Simulation summary

BaCaMg<sub>2</sub>Rh (space group P4/mmm, no. 123) was studied in DFT-r2SCAN, where its average atomic basin volume of barium from Bader analysis equals 35.3 Å3, its average atomic basin volume of calcium from Bader analysis equals 17.7 Å3, its average atomic basin volume of magnesium from Bader analysis equals 15.8 Å3 and its average atomic basin volume of rhodium from Bader analysis equals 63.5 Å3.
CdBeSe<sub>2</sub> (space group Pmc2<sub>1</sub>, no. 26) was studied in DFT-r2SCAN, where its volume equals 22.4 Å^3/atom.
La2SbP (space group R-3m) was studied in r2SCAN+rVV10, where its Fermi-level DOS projected onto La 5d orbitals (per eV per La atom) equals 0.073, its Fermi-level DOS projected onto La 4f orbitals (per eV per La atom) equals 0.017, its Fermi-level DOS projected onto Sb 5s orbitals (per eV per Sb atom) equals 0.00, its Fermi-level DOS projected onto Sb 5p orbitals (per eV per Sb atom) equals 0.098 and its Fermi-level DOS projected onto P 3p orbitals (per eV per P atom) equals 0.040.
Within DFT-r2SCAN, Ba<sub>2</sub>GeSi<sub>2</sub> (space group C2/m, no. 12) is found to have a density of states at the Fermi energy of 0.39 per eV per atom.
Within DFT-r2SCAN, Nb2Co3Ga2 (space group R3m) is found to have a logarithmic derivative of the magnetic moment with respect to volume of 3.38 and a bulk modulus of 187 GPa.
Within r2SCAN+U+rVV10, Cs<sub>2</sub>CoPdO<sub>4</sub> (space group C2/m, no. 12) is found to have an average atomic basin volume of cesium from Bader analysis of 35.9 Å3, an average atomic basin volume of cobalt from Bader analysis of 13.6 Å3, an average atomic basin volume of palladium from Bader analysis of 18.3 Å3 and an average atomic basin volume of oxygen from Bader analysis of 16.0 Å3.
Sr<sub>3</sub>Pt<sub>2</sub>Sb<sub>3</sub> (space group Cmcm, no. 63) was studied in r2SCAN+rVV10, where its L* value equals 69, its CIELAB a* equals 4, its color parameter b* equals -1 and its C*<sub>ab</sub> equals 4.
Within DFT-r2SCAN, DyZnGa (space group P6<sub>3</sub>/mmc, no. 194) is found to have an EFG V<sub>zz</sub> (Zn) of 7.36 ×10²¹ V/m², a Zn-site field-gradient asymmetry parameter of 0.00, an absolute value of eQV_zz/h at the zinc nucleus of 21.7 MHz, a highest ν<sub>NQR</sub>(Zn) of 6.51 MHz, an EFG V<sub>zz</sub> (Ga) of 4.28 ×10²¹ V/m² and a Ga-site field-gradient asymmetry parameter of 0.00.